First-principles data

low-cristobalite SiO2(101) (single-silanol coverage: 4.9 nm⁻²), band of the Si-O stretch of OH bonded to Si (mixed with the motion of the slab's own bonds; the higher in wavenumber of 2 such; one mode per cell) at the reacting site after the step O-HfCl3* + H2O2 → O-HfCl2(OOH)* + HCl (earlier: HfCl4 binds at O-H and loses Cl as HCl), 1.6 nm² cell / DFT-PBEsol (remark: such values missed their lab check in r2SCAN+rVV10; the product may have lower forms) / harmonic wavenumber 973 cm-1